First-principles data

DFT (LDA) predicts that Cr3Mo3Si2 (R32, No. 155) (remark: doubtful: it includes the strain energy of another functional's geometry) has an alloy formation enthalpy from the Pm-3n parent compounds Cr3Si and Mo3Si of 44.93 meV/atom.